Simulation summary

indium gallium oxide (amorphous, 3 In per 1 Ga), Ga atom (bonded to 5 O; 2.69 Å from the defect) at an O vacancy with one H 3.6 Å away (charge -1; as H on metal; the missing O was bonded to 3 In and 1 Ga; the metals nearest to the vacant site are Ga at 1.3 Å, In at 1.7 Å, In at 2.6 Å, In at 2.6 Å and In at 3.7 Å) | r²SCAN (remark: such values missed their lab check; a learned potential made the glass; metals trap two of the electrons, and in HSE06 such forms are almost never as stable as charge +1; the sign means little, as η is near 1) | quadrupole coupling C_Q of ⁷¹Ga 15.6 MHz | field-gradient asymmetry η 0.92